Computed values

compound & symmetry & case & functional & result \\
\hline
CsRh₂Pb₂ & I4/mmm, no. 139 & - & PBE & magnetic moment 0.00 μ_B/atom \\
+2%-strained Ga₃InAs₄ & - & - & PBEsol & formation energy relative to the binaries 17.3 meV per atom \\
BaIr2B2 & I4/mmm & (001) surface & r²SCAN+rVV10 & surface energy σ 1.09 J/m² \\
CuAlSiTe₄ & I4̄, no. 82 & - & r²SCAN+rVV10 & mean atomic volume 29.1 Å³ per atom \\